Crystal, System, Method, Remark, "εr^S (static, mean)", Clamped static ε⊥ with the long axis and the twofold axis in-plane, Mean optical dielectric constant, Lowest principal clamped static permittivity ε^S, Second-largest principal static permittivity at constant strain, Maximum principal value of the clamped static dielectric tensor (constant strain)
m-phase Hf₀.₅Zr₀.₅O₂ (P21/c) with a silicon content of 6.25% of all cations, "clamped to the polar phase's (001) plane at +2% biaxial strain, in its own lowest orientation, one quasi-random Hf15Zr15Si2O64 cell", LDA, not checked against measurements, 18.1, 20.0, 5.02, 15.9, 18.3, 20.1